Computed values

Formula & Symmetry & Case & Functional & Remark & Result \\
\hline
the reaction Ni(CO)4* → Ni(CO)3* + CO* on Al/Ni-terminated NiAl(110) precovered with 5.3 CH3 per nm² & - & 0.94 nm² cell & harmonic transition-state theory on rev-vdW-DF2 & this method missed its lab check on clean surfaces' barriers; counts from the reactant's rearranged layer; the top may be too high, as its layer is in a higher form than the reactant's; any barrier to entering the layer is left out; may be too fast, as any rise to the separated fragments isn't counted & log10 of the reaction probability per collision from the gas (300 °C, if the layer doesn't block it) -3.2 \\
ZnGaInO4 & P2/m & vacancy–hydrogen defect pair (V_Zn–H_i), Ga and Zn ordered in rows, charge -1, atom: O with 2 Ga at 1.85 Å and 1 Zn at 2.17 Å, 2.0 Å from the defect & r²SCAN & - & Bader charge of O (ground state) -1.29 e; change in the Bader charge of O (from the perfect crystal) 0.01 e \\